Computed values

When ordered Mg0.5Zn0.5S (space group Pmn21) is calculated with v2-sregTM, the calculated band gap Eg is 2.94 eV.
When Ta5Mo(100) (space group C2/m) (film 19.6 angstroms in thickness) is calculated with LDA, the calculated band gap Eg is 0.00 eV.